First-principles data

[HSE06-D3(BJ)//r2SCAN+rVV10] β-ZrF4(100) surface, reaction Zr(C2H5)2* + F* + C2H6(g) → Zr(C2H5)3* + HF(g) at a top Zr atom (originally bonded to 6 F), 1.54 nm² surface cell (remark: not checked against measurements): ligand uptake energy (negative = exothermic) = 3.51 eV
[ωB97M-V//r2SCAN+rVV10] fluorinated alpha-Al2O3(0001), 10.2 F/nm², reaction Al(NMe2)2* + F* + HNMe2(g) → Al(NMe2)3* + HF(g) at a top Al atom (originally bonded to 3 F and 3 O), rebuilt surface structure, A_cell = 1.37 nm² (remark: not checked against measurements; a state may be metastable; the starting site has a lower form; the surface has many rebuilt forms, and lower ones may exist): ligand uptake energy (negative = exothermic) = 1.24 eV